According to r²SCAN, F at the Σ7 (0001) twist boundary in hexagonal close-packed Ru (lowest-energy site, one solute atom per 1.33 nm²) has a shortest F-Ru distance from the solute of 2.08 Å, a Bader charge of the fluorine solute of -0.71 e and a V_Vor(F solute) of 14.7 Å³.